DFT results

crystal	space group	system	functional	remark	net magnetic moment of the simulation cell (spin only) [Bohr magnetons]	maximum atom-resolved spin moment [Bohr magnetons]
Be1 Na1 Sb1	P6$_{3}$/mmc, no. 194	Si dopant on a Sb site, sublattice concentration 1/8	LAK	doubtful: the moment doesn't fit the electron count, so bands are partly filled on this k-mesh	0.554	0.064